First-principles data

TM run on Nb4O5 (niobium oxide) [P42/nmc], substitutional Ti impurity at the Nb site, 1 of 16 replaced finished: mean density of states in a window of roughly ±0.4 eV centred on EF = 0.350 states/eV per atom
DFT-PBEsol run on tetraberyllium boride (Be4B) [P4/nmm] finished: mean density of states in a window of roughly ±0.4 eV centred on EF = 0.085 states/eV per atom
r²SCAN+D4 run on Mg6CuGaO8 (magnesium copper gallium oxide) [P4/mmm], neutral missing Mg atom (site 1 of 3), 32 atoms per supercell finished: mean density of states in a window of roughly ±0.4 eV centred on EF = 0.103 states/eV per atom
r²SCAN+SOC run on Rh3CuAl4 [Pmmm], neutral Al vacancy (next to 8 Rh), 32-atom cell finished: mean density of states in a window of roughly ±0.4 eV centred on EF = 0.365 states/eV per atom
optB88-vdW run on Mg-Ir-Zn compound Mg4IrZn [I4/m] finished: mean density of states in a window of roughly ±0.4 eV centred on EF = 0.420 states/eV per atom
hybrid DFT (HSE06) run on Zr-Fe-Bi compound Zr6FeBi2 [P31m] finished: mean density of states in a window of roughly ±0.4 eV centred on EF = 0.662 states/eV per atom
mBEEF run on Sr-Ga-Al compound Sr3Ga2Al2 [C2/m], substitutional Tl impurity at the Al site, 1 of 8 replaced finished: mean density of states in a window of roughly ±0.4 eV centred on EF = 0.535 states/eV per atom
HISS run on Ti3TaWC5 (titanium tantalum tungsten carbide) [R3m], neutral missing Ti atom (site 2 of 3), 40 atoms per supercell finished: mean density of states in a window of roughly ±0.4 eV centred on EF = 0.187 states/eV per atom
r²SCAN+SOC run on Sr-Rh compound SrRh2 [P63/mmc] finished: mean density of states in a window of roughly ±0.4 eV centred on EF = 0.938 states/eV per atom
DFT-PBEsol run on La-Co-Ni-Ga compound LaCoNiGa5 [Imm2] finished: mean density of states in a window of roughly ±0.4 eV centred on EF = 0.424 states/eV per atom, G_VRH = 52.86 GPa, modulus of elasticity (Hill average) = 135.1 GPa, frequency of the highest optical mode at Γ in the computed cell = 331.5 cm⁻¹, alloy formation enthalpy from the Immm parent compounds LaCo2Ga5 and LaNi2Ga5 = -4.245 meV per atom, ν_VRH = 0.278
optB86b-vdW run on V-Ir-Rh compound VIrRh2 [P4/mmm], neutral C interstitial, 32 atoms per supercell finished: mean density of states in a window of roughly ±0.4 eV centred on EF = 0.738 states/eV per atom
DFT (LDA) run on Li2CuRhO4 [P2/m] finished: mean density of states in a window of roughly ±0.4 eV centred on EF = 0.551 states/eV per atom, spin polarisation in the vicinity of the Fermi level = -12.34 %, maximum atom-resolved spin moment = 0.309 μ_B
LAK run on TiMoS4 (titanium molybdenum sulfide) [P-6m2], substitutional Hf impurity at the Ti site, 1 of 4 replaced finished: mean density of states in a window of roughly ±0.4 eV centred on EF = 0.253 states/eV per atom
hybrid DFT (HSE06) run on elemental manganese (Mn) [Cmcm], neutral H interstitial, 24 atoms per supercell finished: mean density of states in a window of roughly ±0.4 eV centred on EF = 0.766 states/eV per atom
r²SCAN+rVV10 run on TiNbMo [P3m1], Ta substituting for Mo, 1 in 9 finished: mean density of states in a window of roughly ±0.4 eV centred on EF = 1.099 states/eV per atom
DFT (r2SCAN) run on Mg15PbGe8 (magnesium lead germanide) [I-4m2] finished: mean density of states in a window of roughly ±0.4 eV centred on EF = 0.239 states/eV per atom
r²SCAN+SOC run on Sn5Si2Ge7 [R3m] finished: mean density of states in a window of roughly ±0.4 eV centred on EF = 0.074 states/eV per atom
r²SCAN+SOC run on ScNb2B6 (scandium niobium boride) [P-31m] finished: mean density of states in a window of roughly ±0.4 eV centred on EF = 0.218 states/eV per atom
DFT-PBEsol run on Cu2LaGeSi [I4mm], substitutional As impurity at the Si site, 1 of 5 replaced finished: mean density of states in a window of roughly ±0.4 eV centred on EF = 0.250 states/eV per atom
TASK run on Co-Cu-Al compound Co3Cu2Al2 [R3m] finished: mean density of states in a window of roughly ±0.4 eV centred on EF = 0.635 states/eV per atom, spin polarisation in the vicinity of the Fermi level = -57.04 %, maximum atom-resolved spin moment = 1.967 μ_B
r²SCAN+rVV10 run on MgSc3Ru2 [P4/mmm], Pt substituting for Ru, 1 in 8 finished: mean density of states in a window of roughly ±0.4 eV centred on EF = 0.491 states/eV per atom
DFT (r2SCAN) run on ZrTiFe2 [P4/mmm], Nb substituting for Ti, 1 in 8 finished: mean density of states in a window of roughly ±0.4 eV centred on EF = 0.649 states/eV per atom
DFT (LDA) run on Cu5In [Cmmm], Ni substituting for Cu (site 1 of 3), 1 in 30 finished: mean density of states in a window of roughly ±0.4 eV centred on EF = 0.315 states/eV per atom
hybrid DFT (HSE06) run on PtPdSi (platinum palladium silicide) [Pm], substitutional Co impurity at the Pt site (site 1 of 3), 1 of 12 replaced finished: mean density of states in a window of roughly ±0.4 eV centred on EF = 0.198 states/eV per atom
OFR2 run on Fe-Co-Ni compound Fe6CoNi [R-3m], neutral Ni-on-Fe antisite (next to 3 Co, 4 Fe and 1 Ni), 32 atoms per supercell finished: mean density of states in a window of roughly ±0.4 eV centred on EF = 0.764 states/eV per atom, spin polarisation in the vicinity of the Fermi level = -47.42 %, total magnetization of the cell = 71.02 μ_B, maximum atom-resolved spin moment = 2.755 μ_B
DFT (r2SCAN) run on La-Pd-Ga compound LaPdGa [P-6m2], substitutional In impurity at the Ga site, 1 of 12 replaced finished: mean density of states in a window of roughly ±0.4 eV centred on EF = 0.710 states/eV per atom
DFT (r2SCAN) run on L12 PtFe3, substitutional Ge impurity at the Fe site, 1 of 24 replaced (remark: doubtful: the cells may differ in a second way, such as a distortion that only some of them made, so their differences needn't come from the stated change) finished: mean density of states in a window of roughly ±0.4 eV centred on EF = 0.705 states/eV per atom, spin polarisation in the vicinity of the Fermi level = -67.94 %, total magnetization of the cell = 70.58 μ_B, maximum atom-resolved spin moment = 3.186 μ_B
DFT (r2SCAN) run on Mg-Zr-In compound MgZr5In6 [P-1], substitutional Hf impurity at the Zr site (next to 8 In, 1 Mg and 3 Zr), 1 of 10 replaced finished: mean density of states in a window of roughly ±0.4 eV centred on EF = 0.542 states/eV per atom
DFT (LDA) run on CGeSi3 [Imm2] finished: mean density of states in a window of roughly ±0.4 eV centred on EF = 0.072 states/eV per atom
r²SCAN-L run on MoSn2 [I4/mcm] finished: mean density of states in a window of roughly ±0.4 eV centred on EF = 0.476 states/eV per atom
rMS-RPBEl run on SnY4PTe2 [P2/m], substitutional Se impurity at the Te site (site 1 of 2), 1 of 8 replaced finished: mean density of states in a window of roughly ±0.4 eV centred on EF = 0.298 states/eV per atom
DFT (LDA) run on Nb2Ta3C2N3 [P3m1], substitutional Hf impurity at the Ta site (site 1 of 3), 1 of 12 replaced finished: mean density of states in a window of roughly ±0.4 eV centred on EF = 0.465 states/eV per atom